{"compound": "gas-phase dissociative ionization e⁻ + Y(OH)(OEt)2 → Y(OH)(OEt) + OEt⁺ (rearranged) + 2 e⁻", "method": "r2SCAN-D4//ωB97X-D3(BJ)", "remark": "not checked against measurements", "thermodynamic energy threshold E_thr at 0 K [eV]": 10.93}
{"compound": "gas-phase ion-pair formation e⁻ + Sn(iPr)(NMe2)3 → Sn(iPr)(NMe2)2⁻ + NMe2⁺ (rearranged) + e⁻", "method": "B2GP-PLYP-D3(BJ)//ωB97X-D3(BJ)", "remark": "not checked against measurements", "thermodynamic energy threshold E_thr at 0 K [eV]": 6.30}
{"compound": "capture of a free electron by vapor-phase Co(CO)₂(NO)(PH₃) with dissociation to Co(CO)₂(PH₃)⁻ + NO", "method": "CCSD(T)//ωB97X-D3(BJ)", "remark": "not checked against measurements; some of this molecule's thresholds have a large triples correction", "thermodynamic energy threshold E_thr at 0 K [eV]": 0.68}
{"compound": "gas-phase dissociative electron attachment e⁻ + Pd(NH2)(hfac) → Pd(NH2)⁻ + hfac", "system": "hfac: hexafluoroacetylacetonato", "method": "ωB97M-V//ωB97X-D3(BJ)", "remark": "not checked against measurements", "thermodynamic energy threshold E_thr at 0 K [eV]": 2.03}
{"compound": "gas-phase dissociative ionization e⁻ + V(O)Et3 → VEt3 + O⁺ + 2 e⁻", "method": "PBE0-D3(BJ)//ωB97X-D3(BJ)", "remark": "not checked against measurements", "thermodynamic energy threshold E_thr at 0 K [eV]": 20.08}
{"compound": "the gas-phase dissociative ionization e⁻ + WF4Cl2 → WF4Cl⁺ + Cl + 2 e⁻", "method": "CCSD(T)//ωB97X-D3(BJ)", "remark": "not checked against measurements; some of this molecule's thresholds have a large triples correction", "thermodynamic energy threshold E_thr at 0 K [eV]": 11.77}
{"compound": "gas-phase ion-pair formation e⁻ + SnCl2(PMe3) → SnCl2⁻ + PMe3⁺ + e⁻", "method": "CCSD(T)//ωB97X-D3(BJ)", "remark": "not checked against measurements", "thermodynamic energy threshold E_thr at 0 K [eV]": 7.34}
{"compound": "the gas-phase dissociative ionization e⁻ + SnMe2(tBu) → SnMe(tBu) + CH3⁺ + 2 e⁻", "method": "CCSD(T)//ωB97X-D3(BJ)", "remark": "not checked against measurements", "thermodynamic energy threshold E_thr at 0 K [eV]": 11.52}
{"compound": "gas-phase ion-pair formation e⁻ + ZrH(vinyl)3 → ZrH(vinyl)2⁺ + C2H3⁻ + e⁻", "method": "ωB97M-V//ωB97X-D3(BJ)", "remark": "not checked against measurements", "thermodynamic energy threshold E_thr at 0 K [eV]": 8.93}
{"compound": "the gas-phase dissociative ionization e⁻ + Ru(CO)4(py) → Ru(CO)3(py) + CO⁺ + 2 e⁻", "system": "py: pyridine", "method": "ωB97M-V//ωB97X-D3(BJ)", "remark": "not checked against measurements", "thermodynamic energy threshold E_thr at 0 K [eV]": 15.33}
{"compound": "the gas-phase dissociative electron attachment e⁻ + SiCl2(OtBu) → SiCl(OtBu)⁻ + Cl", "method": "CCSD(T)//ωB97X-D3(BJ)", "remark": "not checked against measurements", "thermodynamic energy threshold E_thr at 0 K [eV]": 2.30}
{"compound": "gas-phase dissociative ionization e⁻ + NiMe2(cod) → NiMe2 + cod⁺ + 2 e⁻", "system": "cod: 1,5-cyclooctadiene", "method": "ωB97M-V//ωB97X-D3(BJ)", "remark": "not checked against measurements; a ground state's spin is unsure", "thermodynamic energy threshold E_thr at 0 K [eV]": 9.95}
{"compound": "the gas-phase dissociative electron attachment e⁻ + Mg(tBu)2 → Mg(tBu)⁻ + tBu", "method": "B2GP-PLYP-D3(BJ)//ωB97X-D3(BJ)", "remark": "not checked against measurements", "thermodynamic energy threshold E_thr at 0 K [eV]": 0.99}
{"compound": "gas-phase dissociative electron attachment e⁻ + CuCp(NH3) → CuCp⁻ + NH3", "method": "CCSD(T)//ωB97X-D3(BJ)", "remark": "not checked against measurements; a structure keeps a stray imaginary mode", "thermodynamic energy threshold E_thr at 0 K [eV]": 0.82}
{"compound": "the gas-phase dissociative electron attachment e⁻ + Mo(C2H4)(CO)3 → Mo(CO)3⁻ + C2H4", "method": "CCSD(T)//ωB97X-D3(BJ)", "remark": "not checked against measurements", "thermodynamic energy threshold E_thr at 0 K [eV]": -0.10}
{"compound": "gas-phase dissociative electron attachment e⁻ + Sc(NH2)(OEt)2 → Sc(NH2)(OEt) + OEt⁻", "method": "PBE0-D3(BJ)//ωB97X-D3(BJ)", "remark": "not checked against measurements", "thermodynamic energy threshold E_thr at 0 K [eV]": 3.32}
{"compound": "gas-phase dissociative electron attachment e⁻ + YEt2(OH) → YEt(OH)⁻ + C2H5", "method": "B2GP-PLYP-D3(BJ)//ωB97X-D3(BJ)", "remark": "not checked against measurements", "thermodynamic energy threshold E_thr at 0 K [eV]": 1.79}
{"compound": "gas-phase ion-pair formation e⁻ + MoO2H(iPr-amd) → MoO2(iPr-amd)⁺ + H⁻ + e⁻", "system": "iPr-amd: N,N'-diisopropylacetamidinato", "method": "r2SCAN-D4//ωB97X-D3(BJ)", "remark": "not checked against measurements", "thermodynamic energy threshold E_thr at 0 K [eV]": 8.68}
{"compound": "capture of a free electron by vapor-phase Cr(CO)₅(N₂) with dissociation to Cr(CO)₄(N₂)⁻ + CO", "method": "ωB97M-V//ωB97X-D3(BJ)", "remark": "not checked against measurements; the double hybrid and the other functionals disagree", "thermodynamic energy threshold E_thr at 0 K [eV]": -0.11}
{"compound": "gas-phase dissociative electron attachment e⁻ + P(NHMe)3 → P(NHMe)2 + NHMe⁻", "method": "B2GP-PLYP-D3(BJ)//ωB97X-D3(BJ)", "remark": "not checked against measurements", "thermodynamic energy threshold E_thr at 0 K [eV]": 2.86}
{"compound": "gas-phase ion-pair formation e⁻ + IrCp(CO)(thf) → Ir(CO)(thf)⁺ + Cp⁻ + e⁻", "system": "thf: tetrahydrofuran", "method": "ωB97M-V//ωB97X-D3(BJ)", "remark": "not checked against measurements", "thermodynamic energy threshold E_thr at 0 K [eV]": 8.20}
{"compound": "gas-phase channel e⁻ + W(CO)₄·C5H5N → W(CO)₄⁺ + C5H5N + 2 e⁻", "system": "py: pyridine", "method": "r2SCAN-D4//ωB97X-D3(BJ)", "remark": "not checked against measurements", "thermodynamic energy threshold E_thr at 0 K [eV]": 10.18}
{"compound": "the gas-phase dissociative ionization e⁻ + Fe(C2Me2)(CO)4 → Fe(C2Me2)(CO)3 + CO⁺ + 2 e⁻", "system": "C2Me2: 2-butyne", "method": "ωB97M-V//ωB97X-D3(BJ)", "remark": "not checked against measurements", "thermodynamic energy threshold E_thr at 0 K [eV]": 14.84}
{"compound": "gas-phase dissociative ionization AlCl₃(thf) + e⁻ → AlCl₃ + C4H8O⁺ + 2 e⁻", "system": "thf: tetrahydrofuran", "method": "CCSD(T)//ωB97X-D3(BJ)", "remark": "not checked against measurements", "thermodynamic energy threshold E_thr at 0 K [eV]": 11.03}